Calculations on Sr₂Zn₂In₂Cd₃Ga (space group C2) with DFT-HSE06 yield an E_f of -0.30 eV per atom.
With DFT-PBEsol, we obtain for PoAlGaTe₄ (space group I4̄) an E_f of -0.26 eV per atom.
With vdW-DF3-opt2, we obtain for LaAu₂GeSi (space group I4mm) an electronic density of states near the Fermi level (within about 0.2 eV) of 0.279 states/eV per atom.
With DFT-r2SCAN, we obtain for CdSbP (space group C2) a hole conductivity effective mass (directional harmonic mean) of 0.179 m_0.